Simulation summary

Task: estimate the r2SCAN+rVV10//rev-vdW-DF2 result for the reaction Ti(CH3CH(CH3)O)3N* → Ti(CH3CH(CH3)O)2N* + CH3CH(CH3)O* on N/Ti-terminated TiN(100) (remark: this method puts whole depositions too far uphill).
Answer: Δ$_{r}$E for separately adsorbed species 0.75 eV

Q: What does r2SCAN-D4/SMD//B3LYP-D4 with no outer waters give for [Mg(H$_{2}$O)$_{6}$]²⁺ + Cl⁻ = [MgCl(H$_{2}$O)$_{5}$]⁺ + H$_{2}$O in aqueous solution (remark: the same calculation in ωB97M-V/SMD missed its lab check; the method's mean absolute error on like measurements is 8.8 log units)?
A: The log₁₀ K$_{bind}$ (25 °C) is 4.9.